Computed values

marcasite FeS2 (space group Pnnm), neutral H interstitial, 24-atom cell, S-rich
functional: MACE-MPA-0+D3(BJ) (machine-learned potential)
defect formation energy: 1.2 eV

AgCuAl (space group P3m1), neutral Al vacancy, relative to the pure elements, supercell of 27 atoms
functional: PET-MAD-S 1.6 (machine-learned potential)
defect formation energy: 1.0 eV

SrMn2As2 (space group P-3m1), neutral Mn vacancy, relative to the pure elements, supercell of 30 atoms
functional: SevenNet-0 (machine-learned potential)
remark: not the ground state
defect formation energy: 0.3 eV

half-Heusler LiMgBi, neutral Li-on-Mg antisite, relative to the pure elements, supercell of 24 atoms
functional: AM05
defect formation energy: 0.2 eV

fluorite-type nickel disilicide, neutral Si self-interstitial, in the nickel-rich limit, using a cell of 24 atoms
functional: MACE-MPA-0 (machine-learned potential)
defect formation energy: 4.4 eV

Mo3ReS6Se2 (space group Cm), neutral Mo interstitial, 24-atom cell, from the pure elements
functional: PET-OMAD-S (machine-learned potential)
remark: doubtful: it includes the strain energy of another functional's geometry
defect formation energy: 1.1 eV

ordered Ge0.625Si0.375 (space group P3m1), neutral Ge vacancy (site 3 of 5), in the germanium-rich limit, using a cell of 32 atoms
functional: PET-OMat-S (machine-learned potential)
defect formation energy: 2.5 eV

YRu3B2 (space group P6/mmm), neutral Ru-on-Y antisite, relative to the pure elements, supercell of 36 atoms
functional: MACE-MPA-0 (machine-learned potential)
defect formation energy: 3.5 eV

TaCoW2 (space group F-43m), neutral W vacancy (next to 4 Co and 4 W), relative to the pure elements, supercell of 32 atoms
functional: TPSS
remark: not the ground state; doubtful: it includes the strain energy of another functional's geometry
defect formation energy: 3.3 eV

BPS4 (space group I222), neutral P vacancy, under +2.4% of biaxial strain in the (001) plane, 36-atom cell, from the pure elements
functional: MACE-MPA-0+D3(BJ) (machine-learned potential)
defect formation energy: 2.2 eV

Ga4Al3As7 (space group Cm), neutral Al vacancy (site 1 of 3), relative to the pure elements, supercell of 28 atoms
functional: PBE+D3(BJ)
remark: doubtful: it includes the strain energy of another functional's geometry
defect formation energy: 3.4 eV

Sn2SSe2Te (space group P3m1), neutral Te vacancy, 24-atom cell, from the pure elements
functional: PBE+D3(BJ)
defect formation energy: 0.6 eV

ordered In0.5Ga0.5As0.5Sb0.5 (space group Pm), neutral In vacancy (site 3 of 3), relative to the pure elements, supercell of 24 atoms
functional: MACE-MPA-0 (machine-learned potential)
defect formation energy: 1.5 eV

antifluorite dipotassium hexachloroplatinate, neutral Pt vacancy, relative to the pure elements, supercell of 36 atoms
functional: DFT-PBEsol
defect formation energy: 7.1 eV

KLaCl4 (space group R-3m), neutral Cl vacancy (4-fold site), relative to the pure elements, supercell of 24 atoms
functional: MACE-MPA-0+D3(BJ) (machine-learned potential)
defect formation energy: 3.8 eV

gallium monophosphide (space group R-3m), neutral Ga self-interstitial, in the gallium-rich limit, using a cell of 28 atoms
functional: DFT-PBE
defect formation energy: 2.7 eV